DFT results

Within r²SCAN+rVV10 on rescaled rev-vdW-DF2 geometries, Co in place of one Ru atom in the top plane of the Ru(10-10) surface (remark: the same calculation in rev-vdW-DF2 missed its lab check on pure metals; its moment differs between functionals, so its structure may too) is found to have an energy of substituting an atom from ferromagnetic solid cobalt for ruthenium, with the removed atom going to solid ruthenium of -0.32 eV.
Within RPBE//rev-vdW-DF2, the reaction Al(CH3)3* → Al(CH3)2* + CH3* on Al-terminated γ-TiAl(110) precovered with 4.4 N(CH3)2 per nm² (1.37 nm² of surface per periodic cell) (remark: the layer rearranges into a higher form than its reference, and a lower one may exist; the saddle has no imaginary mode on a rigid slab) is found to have a reverse reaction barrier with respect to separately adsorbed products of 1.35 eV.
Within transition-state theory on r²SCAN+rVV10, the reaction OH* + EtOH → OEt* + H2O (surface group's replacement) on hydroxylated rutile SnO$_{2}$(110) with terminal OH at 4.7 nm⁻² and bridging OH at 4.7 nm⁻² (cell cross-section 1.29 nm² parallel to the surface) (remark: not checked against measurements; a lower path may exist; sensitive to the slab's thickness) is found to have a log10(k/s⁻¹) from the adsorbed state at 100 °C of 0.1, a log10(k/s⁻¹) from the adsorbed state at 200 °C of 2.9, a log10(k/s⁻¹) from the adsorbed state at 300 °C of 4.7 and a log10(k/s⁻¹) from the adsorbed state at 400 °C of 5.9.
N on O's site next to Zr on Hf's site in monoclinic HfO2 in P21/c (charge 0, spin 1/2, on the O site with 3 Hf at a mean 2.08 Å, about C1 symmetry, nucleus: O with 1 Zr at 2.04 Å and 2 Hf at 2.05 to 2.15 Å, 2.79 Å from the atom with the most spin) was studied in HSE06 hybrid DFT (remark: this charge is never the stable one), where its smallest-magnitude principal value of the ¹⁷O hyperfine tensor equals -5.77 MHz, its ¹⁷O A-tensor eigenvalue of intermediate magnitude equals -6.07 MHz, its ¹⁷O principal hyperfine coupling constant (largest in magnitude) equals -22.3 MHz and its core-polarization contribution to the ¹⁷O isotropic hyperfine coupling constant equals 4.39 MHz.
Within RPBE//r²SCAN+rVV10, the etch step I(g) → I (on its neighbour Si and a further Si), with the surface's Si-Si parted (the first reaction of I• near the Si-Si back bond of (*Si)2(*SiH)SiI) on Si(100)-(2×1) passivated with one H per dimer atom (two per dimer) (simulation cell with a 1.18 nm² cross-section parallel to the surface) (remark: not checked against measurements; the gas has taken charge in one state, which semilocal DFT tends to put too low; without the halogen atom's spin-orbit coupling) is found to have an energy of adsorption before the reaction step (negative if bound) of -0.05 eV.
substitutional Ti on the Co site at the coincidence-site interface of Si-terminated CoSi$_{2}$(111) and Si-terminated 3C-SiC(111) (Γ = 1/1.10 atoms/nm², 9:13 interface supercell, twisted by 13.9°, SiC lattice strained 1.5% and 1.5%) was studied in RPBE (remark: the same calculation in r2SCAN missed its lab check; an idealized interface, with no sites tried inside the SiC; may depend strongly on the coverage), where its change in ideal work of separation per segregant atom, Rice-Wang thermodynamic model, segregant on the CoSi$_{2}$ fracture surface (negative if embrittling) equals 0.04 eV.
the first transition state in the aqueous cleavage of the Si-P bond of SiF3-PH2 (a cluster model of phosphorus-doped silicon) by HF (3 further explicit waters, etchant at 1 mol/L, associative path; at this point: Si-F forms and 2 H transfers) was studied in B3LYP-D4/C-PCM, where its distance between the central Si and the leaving P equals 2.224 Å, its magnitude of the imaginary vibrational frequency equals 116 1/cm, its internuclear distance of the nascent Si–F bond equals 2.482 Å and its angle of the bond being formed to the leaving-group bond equals 77 deg.
Within harmonic transition-state theory on r²SCAN+rVV10//rev-vdW-DF2, the NH$_{3}$* + F* → NH$_{2}$* + HF* step on C54-structured TiSi$_{2}$(131) with Si/Ti termination, Miller indices referred to axes a < b < c (remark: the same calculation in rev-vdW-DF2 missed its lab check on barriers) is found to have a common logarithm of the rate constant of the forward reaction in s⁻¹ per site, at 200 °C and unit coverages of -6.4, a common logarithm of the rate constant of the forward reaction in s⁻¹ per site, at 300 °C and unit coverages of -3.0, a common logarithm of the rate constant of the forward reaction in s⁻¹ per site, at 400 °C and unit coverages of -0.6 and a log10 of the reverse rate coefficient in s⁻¹ per surface site at 300 °C, for unit coverages of the reacting species of 11.3.
Within r2SCAN meta-GGA, the complex formed by Si replacing Zr and Ta replacing Zr (SiZr–TaZr) in monoclinic ZrO$_{2}$ in #14 (lowest formation energy configuration for each q) (remark: its two charges lie on unlike sites or axes; not checked against measurements) is found to have an ε(+1/-1) − E$_{v}$ of 3.99 eV, a rate of change with pressure of E$_{T}$ − E$_{V}$ for the (+1/-1) level of 33 meV/GPa and a linear pressure coefficient of E$_{CBM}$ − ε(+1/-1) of -33 meV/GPa.
Within DD-r²SCAN, Sb replacing Hf (SbHf) in ordered Hf$_{0.5}$Zr$_{0.5}$O$_{2}$ in #7 (spin state with total moment 1 μB for defect charge 0 and 0 μB for defect charge -1) (remark: one charge is never the lowest (negative U)) is found to have a configuration-coordinate difference ΔQ between the q = 0 and q = -1 equilibrium geometries of 2.29 amu^½ Å and a largest single-atom relaxation between charge states 0 and -1 of 0.19 Å.
Within DD-PBE0 on HSE06 geometries, the complex formed by Si replacing Y and a vacancy on the O sublattice (SiY–VO) in C-type Y$_{2}$O$_{3}$ (charge 0, spin 1/2, on the Y site with 6 O at a mean 2.28 Å, about C1 symmetry, nucleus: O with 4 Y at 2.24 to 2.31 Å, 3.48 Å from the atom with the most spin) (remark: this charge is never the stable one) is found to have an a$_{iso}$(¹⁷O) of -11.0 MHz, a ¹⁷O anisotropic hfi parameter (A∥ − a)/2 of -2.88 MHz, a C$_{Q}$(¹⁷O) of -0.76 MHz and an integrated spin magnetization in the atom's Voronoi volume of 0.036 electrons.
The etch step CH3F(g) → CH3 (on 1 Ti) + F (on 1 Ti) (CH3F breaking its C-F bond) on clean TiC(100) surface (simulation cell with a 1.21 nm² cross-section parallel to the surface) was studied in rev-vdW-DF2//r²SCAN+rVV10 (remark: not checked against measurements), where its energy of adsorption before the reaction step (negative if bound) equals -0.37 eV, its ΔE$_{rxn}$ (separated reactants → product) equals 0.45 eV and its energy of the lowest-lying product found for the same dissociation relative to the separated reactants (connectivity may differ from that written) equals -1.59 eV.
Ir replacing Ge (IrGe) in ordered GeSe$_{0.25}$S$_{0.75}$ in #2 (chemically ordered alloy, 2i lattice site, coordination shell of 2 S and 1 Se with mean radius 2.48 Å) was studied in HSE06 hybrid DFT, where its closest iridium–sulfur distance, charge state -2 equals 2.34 Å, its magnitude of the Ir displacement from its lattice site for defect charge -2 equals 0.91 Å, its closest iridium–sulfur distance, charge state -3 equals 2.32 Å and its magnitude of the Ir displacement from its lattice site for defect charge -3 equals 0.93 Å.
Within transition-state theory with Eckart tunneling on ωB97M-V//ωB97X-D3(BJ), the gas-phase abstraction Ni(Me-amd)2 + H → Ni(CH3NC(CH3)NCH2)(Me-amd) + H2 (Me-amd: N,N'-dimethylacetamidinate) (remark: not checked against measurements; spin-contaminated) is found to have a log10 of the per-collision reaction probability at 100 °C in the high-pressure limit of -2.9, a log10 of the per-collision reaction probability at 200 °C in the high-pressure limit of -2.8, a log10 of the per-collision reaction probability at 300 °C in the high-pressure limit of -2.7 and a log10 of the per-collision reaction probability at 400 °C in the high-pressure limit of -2.7.
A surface Si atom (bonded to 3 N, and to Cl of the adsorbate; 0.4 Å above the adsorbate-free surface's top heavy atom) beside reacted BCl3 (split into BCl2 (on N) and Cl (on Si)) on clean (10$\bar{1}$0) surface of β-Si$_{3}$N$_{4}$ (θ = 0.76 nm⁻²) was studied in r²SCAN+rVV10 (remark: other products may be lower), where its minimum Si–N bond length equals 1.69 Å, its largest bond length d(Si–N) equals 1.75 Å and its Si–Cl bond length to the adsorbate equals 2.03 Å.
The complex formed by Ca replacing Ga and S replacing N (CaGa–SN) in hexagonal GaN (charge +1, spin 1/2, about Cs symmetry, nucleus: S with 3 Ga at 2.23 to 2.24 Å and 1 Ca at 2.53 Å, part of the defect, 3.55 Å from the atom with the most spin) was studied in HSE06 hybrid DFT (remark: the isotropic part lacks core polarization), where its isotropic ³³S hyperfine constant equals -0.17 MHz and its b(³³S) [A∥ = a + 2b] equals 0.61 MHz.
the gas-phase reaction Rh(C2H5C5H4)(CO)2 + CH$_{3}$CH$_{2}$OH → Rh(CH$_{3}$CH$_{2}$O)(CO)$_{2}$ + C2H5C5H5 (EtCpH: 1-ethylcyclopentadiene) was studied in transition-state theory with Eckart tunneling on r²SCAN-D4//ωB97X-D3(BJ) (remark: the same calculation in ωB97M-V missed its lab check on rates), where its decadic logarithm of the reaction rate constant in cm³ per molecule per second at 100 °C in the high-pressure limit equals -28.5, its decadic logarithm of the reaction rate constant in cm³ per molecule per second at 200 °C in the high-pressure limit equals -24.4, its decadic logarithm of the reaction rate constant in cm³ per molecule per second at 300 °C in the high-pressure limit equals -22.3 and its decadic logarithm of the reaction rate constant in cm³ per molecule per second at 400 °C in the high-pressure limit equals -21.2.
Within RPBE, Al substituting for Ti at the Σ5 (210)[001] symmetric tilt grain boundary in rock-salt TiN (one solute atom per 0.80 nm²) (remark: not checked against measurements) is found to have a Rice-Wang change in work of separation per solute atom, solute at its most stable site on either fracture surface (negative if embrittling) of 0.09 eV.
Within PBEsol on rescaled r²SCAN geometries, an unsupported Ø 1.05 nm nanowire with [010] axial orientation, made of IrSi in #62 (20 atoms per unit cell, composition Ir$_{10}$Si$_{10}$) (remark: functionals differ widely on its moments; its moments gain little, and may vanish with more k-points) is found to have a g(E$_{F}$), electronic density of states per atom at the Fermi level of 0.632 states/(eV atom).
An O atom (bonded to 2 Ga and 1 Zn; 3.51 Å from the defect) at an O vacancy (charge 0; the missing O was bonded to 3 Ga; nearest metals Ga at 1.6 Å, Ga at 1.7 Å, Zn at 3.4 Å, Zn at 3.4 Å and Ga at 3.5 Å) in amorphous Ga-Zn mixed oxide with a molar Ga-to-Zn ratio of 2:1 was studied in LAK on r²SCAN geometries (remark: such values missed their lab check; a learned potential made the glass; includes a lasting rearrangement of the glass), where its ¹⁷O NMR quadrupolar coupling parameter C_Q equals 5.28 MHz.
K replacing Mg (KMg) in Al$_{2}$MgO$_{4}$ spinel was studied in DD-RSH-CAM (remark: the carriers may be the host's own; a charge may not be stable; the host's gap may be too wide; this method missed its lab check), where its ε(+2/+1) − E$_{v}$ equals 1.88 eV, its E$_{c}$ − ε(+2/+1) equals 7.36 eV, its ε(+1/0) − E$_{v}$ equals 2.47 eV and its E$_{c}$ − ε(+1/0) equals 6.76 eV.
Within r²SCAN+rVV10, the reaction O-H* + In(acac)3 → O-In(acac)2* + Hacac (first ligand exchange) on hydroxylated wurtzite ZnO(0001) surface with a bridging OH density of 5.6 nm⁻² (cell cross-section 1.08 nm² parallel to the surface) (remark: crowded by its periodic images; the polar slab has an unscreened field) is found to have a ΔZPE‡ (transition state minus adsorbed state) of -0.02 eV and a ZPE correction to the apparent activation barrier, measured from the separated reactants of 0.01 eV.
the protonolysis reaction Ga(CH$_{3}$)$_{3}$(g) + PH$_{3}$(g) → Ga(CH$_{3}$)$_{2}$(PH$_{2}$)(g) + CH$_{4}$(g) was studied in r²SCAN-D4//ωB97X-D3(BJ) (remark: the same calculation in ωB97M-V missed its lab check on activation energies), where its Δ‡H at 298 K (singlet PES, referenced to separated reactants) equals 79.4 kJ/mol.
Within r²SCAN-D4/SMD//B3LYP-D4, Hf-O bond breaking by H$_{3}$PO$_{4}$(aq) in HfO$_{2}$ modeled as a Hf(OH)F$_{2}$-OHf(OH)$_{3}$ cluster (with 3 extra explicit water molecules and 1 M etchant, route where the new group first attaches to the metal) (remark: this method missed its lab check; the metal has fewer neighbors than in many solids, so may react far more easily than its film; the metal may hold too few waters; ωB97M-V's barriers on metals are below measured ones; forms with a further bridge, which can be much lower, were left out) is found to have a ΔG‡ at 25 °C (maximum rise in G from the reactants or any prior on- or off-path minimum) of 47.5 kJ/mol and a log10 k (Eyring, per bond, k in s⁻¹, 25 °C, 1 M etchant) of 4.5.
Within rev-vdW-DF2//r²SCAN+rVV10, GaMe3 adsorbed on AlN(0001), with OH on three in four of the top Al atoms and H2O on the rest (adsorbed as the whole molecule, 1.00 per square nanometre) (remark: not checked against measurements; the slab has an unscreened polarization field; the surface is metastable, as it has a lower form; a bond of the surface opens) is found to have a binding energy to the surface (negative if bound) of -0.66 eV.
Within r2SCAN meta-GGA, Rh segregated at the Σ5 (310)[001] symmetric tilt grain boundary in fcc Cu (area per solute atom of 0.81 nm²) (remark: not checked against measurements) is found to have a surface segregation energy from a substitutional site in bulk Cu, solute at its most stable site on either fracture surface (negative if bound) of 0.03 eV.
Within RPBE on r²SCAN geometries, Zr-site Si in amorphous ZrB$_{2}$ (unweighted average over sites) (remark: not checked against measurements; a learned potential made the glass; some hops end in hardly any well; sites were chosen for an easy hop of the host's atom) is found to have an E$_{m}$ into a neighbouring V_Zr of 0.55 eV.
antipolar Pbca-HfO$_{2}$ with 6.25% of the host cations replaced by barium and 6.25% by molybdenum (stress-free, Hf$_{28}$Ba$_{2}$Mo$_{2}$O$_{64}$ SQS supercell, one configuration) was studied in r2SCAN meta-GGA (remark: not checked against measurements), where its relative energy (polar Pca2_1 phase = 0) equals -1.7 meV per formula unit.
Within r2SCAN meta-GGA, Au on Ge's site in rutile GeO2 in P42/mnm (net spin 1 μB at charge 0 and 2 μB at charge -1) is found to have a configuration-coordinate difference ΔQ between the q = 0 and q = -1 equilibrium geometries of 1.21 amu^½ Å and a largest single-atom relaxation between charge states 0 and -1 of 0.11 Å.
the gas-phase dissociative electron attachment e⁻ + CoCp(C2Me2)(CO) → Co(C2Me2)(CO)⁻ + Cp (C2Me2: 2-butyne) was studied in B2GP-PLYP-D3(BJ)//ωB97X-D3(BJ) (remark: not checked against measurements; the double hybrid and the other functionals disagree; a ground state's spin is unsure; spin-contaminated), where its E$_{th}$ (thermochemical, 0 K) equals 4.32 eV.
Within r²SCAN on HSE06 geometries, Rh replacing Ga (RhGa) in beta-Ga$_{2}$O$_{3}$ in #12 (charge +1, spin 1/2, on the Ga site with 6 O at a mean 2.00 Å, about Cs symmetry, nucleus: Ga with 4 O at 1.82 to 1.88 Å, 3.36 Å from the atom with the most spin, mean of 2 alike) (remark: the sign means little, as η is near 1) is found to have a ⁶⁹Ga quadrupole coupling constant of 21.4 MHz.
Within DD-RSH-CAM, Ca replacing Zn (CaZn) in ordered Mg$_{0.25}$Zn$_{0.75}$Se in #215 (alloy with an ordered atomic arrangement) (remark: a charge may not be stable) is found to have an ε(+2/0) − E$_{v}$ of 0.06 eV and an E$_{c}$ − ε(+2/0) of 3.31 eV.